With DFT (PBEsol), we obtain for the (11-20) face of SrCoAsO6 (#149) (9.7 Å thick layer) an E_vac − E_VBM of 6.7 eV.